r2SCAN meta-GGA run on Zr2Nb2C3N [R-3m] finished: shear modulus = 191 GPa, modulus of elasticity in tension = 465 GPa
r2SCAN+rVV10 run on Hf2ZnN [Cmcm] finished: shear modulus = 110 GPa, modulus of elasticity in tension = 272 GPa
r2SCAN meta-GGA run on V4W3Al [Im-3m] finished: shear modulus = 110 GPa, modulus of elasticity in tension = 287 GPa
r2SCAN meta-GGA run on Zr2CdTl intermetallic [P4/mmm] finished: shear modulus = 44 GPa, modulus of elasticity in tension = 115 GPa